Calculated properties

With TM, we obtain for a substitutional Ni impurity at the Pd site in ZrPdIn₅ (P4/mmm, #123) (25% Ni substitution) a density of electronic states g(E) within roughly 0.4 eV on either side of the Fermi level of 0.487 states/eV per atom.
Calculations on Ba₂Ir₂SO₃ (Pm, #6) with r2SCAN yield a crystallographic density Dx of 7.987 g/cm^3, a mean nearest-neighbour distance of 2.233 angstrom, a lattice parameter a of 5.465 angstrom, a cell parameter along the b axis of 5.297 angstrom, a cell length c of 5.955 angstrom and a conventional unit cell angle β of 116.9 °.
With r2SCAN, we obtain for a substitutional Ga impurity at the Si site (5-fold site) in Ca₂Zn₄GeSi₃ (C222, #21) (substitution level 1/9) a density of electronic states g(E) within roughly 0.4 eV on either side of the Fermi level of 0.188 states/eV per atom.
With HSE06, we obtain for the (110) surface of Zr2Ti2N3 (C2/m) (9.0 Å film) a density of electronic states g(E) within roughly 0.2 eV on either side of the Fermi level of 0.351 states/eV per atom.
With HSE06, we obtain for the (100) surface of SnGe2Si2 (C2/m) (10.1 Å film, hydrogen-capped) a theoretical smallest direct gap of 1.442 eV and an E_surf with the bulk solid and H₂ molecules as reference states of 0.291 J m⁻².
Calculations on zinc-blende ZnTe with HSE06 yield a theoretical largest energy gap near the Fermi level of 2.241 eV and a theoretical energy gap between occupied and unoccupied states of 2.241 eV. In the lab, ZnTe (F-43m) shows a band gap of 2.3 eV (300 K).
With BLYP, we obtain for Pd2NiTe4 (C2/m) (remark: doubtful: it includes the strain energy of another functional's geometry) a heat of formation of -0.15 eV per atom.
With HSE06@PBE, we obtain for a sheet of Bi2O2ClBr (P4mm) (1 layer) a theoretical band-gap energy of 3.51 eV.
With PBEsol, we obtain for KFeAgF₆ (100) (C2, #5) (t_film = 11.8 Å) a net magnetic moment μ of 0.44 μ_B/atom.
With optPBE-vdW, we obtain for the (11-20) surface of Cd4ZnSe5 (R3m) (8.5 Å film) an ionisation energy of 5.87 eV.
Calculations on a neutral Lu vacancy in Rb2LiLuCl6 (Fm-3m) (40-atom cell) with r2SCAN yield a net spin magnetic moment per cell of 1 μ_B and a maximum spin magnetic moment on a single atom of 0.209 μ_B.
With PET-OMat-S (machine-learned potential), we obtain for a neutral Ga antisite on the Ag site in BaMg₂AgGa (I4mm, #107) (25-atom host supercell, chemical potentials taken from the elemental phases) (remark: doubtful: it relaxed to a cell whose proportions differ from the given one's by over 8%) a defect formation energy of -0.27 eV.